Q: What does CCSD(T)//ωB97X-D3(BJ) give for the gas-phase dissociative ionization e⁻ + HCOCl → ClCO⁺ + H + 2 e⁻ (remark: not checked against measurements)?
A: The thermochemical threshold energy at 0 K is 12.18 eV.

Task: estimate the r²SCAN-D4//ωB97X-D3(BJ) result for dissociative electron ionisation of an isolated OCH$_{3}$ molecule into CH$_{3}$⁺, atomic oxygen and 2 outgoing electrons (parent molecule: methoxy radical) (remark: not checked against measurements).
Answer: thermochemical threshold energy at 0 K 14.05 eV

Task: estimate the PBE0-D3(BJ)//ωB97X-D3(BJ) result for the gas-phase dissociative ionization e⁻ + GeH2(OMe) → GeH2⁺ (as loosely held pieces) + OCH3 + 2 e⁻ (remark: not checked against measurements).
Answer: thermochemical threshold energy at 0 K 11.37 eV

Task: estimate the PBE0-D3(BJ)//ωB97X-D3(BJ) result for the gas-phase dissociative ionization e⁻ + FeCpCl → FeCp + Cl⁺ + 2 e⁻ (remark: not checked against measurements; a ground state's spin is unsure).
Answer: thermochemical threshold energy at 0 K 17.70 eV

Q: What does CCSD(T)//ωB97X-D3(BJ) give for the gas-phase dissociative ionization e⁻ + NiBr → Ni⁺ + Br + 2 e⁻ (remark: not checked against measurements; includes a large, rough spin-orbit shift)?
A: The thermochemical threshold energy at 0 K is 10.97 eV.

Q: What does PBE0-D3(BJ)//ωB97X-D3(BJ) give for the gas-phase dissociative electron attachment e⁻ + Si(NMe2)3(OEt) → Si(NMe2)2(OEt) + NMe2⁻ (remark: not checked against measurements)?
A: The thermochemical threshold energy at 0 K is 3.66 eV.

Q: What does PBE0-D3(BJ)//ωB97X-D3(BJ) give for dissociative ionization of gaseous ZrCl$_{2}$Br into ZrClBr + Cl⁺ + 2 e⁻ by electron impact (remark: not checked against measurements)?
A: The thermochemical threshold energy at 0 K is 18.18 eV.

Task: estimate the PBE0-D3(BJ)//ωB97X-D3(BJ) result for the gas-phase dissociative electron attachment e⁻ + AlMe2(NSi2H6) → AlMe(NSi2H6)⁻ + CH3 (remark: not checked against measurements).
Answer: thermochemical threshold energy at 0 K 2.08 eV